With rev-vdW-DF2, we obtain for the surface reaction AlF(ads) + H(ads) → Al(ads) + HF(ads) on Al-terminated Al<sub>3</sub>Ti(110) (remark: a lower path, on which other bonds change too, may exist) an aluminum-fluorine distance in the activated complex (bond being broken) of 1.97 Å, a F···H distance in the TS geometry (bond making) of 1.17 Å, an imaginary frequency of the transition state (magnitude, rigid slab) of 881 1/cm, a Bader charge on the adsorbate in the transition state (net) of -0.25 e and a ZPE(TS) − ZPE(reactant state) of -0.10 eV.
With rev-vdW-DF2, we obtain for AlHF* → AlH* + F* on the Al-terminated RuAl(100) surface an aluminum-fluorine distance in the activated complex (bond being broken) of 3.58 Å, an imaginary frequency of the transition state (magnitude, rigid slab) of 60 1/cm, a Bader charge on the adsorbate in the transition state (net) of -1.37 e and a ZPE(TS) − ZPE(reactant state) of -0.02 eV.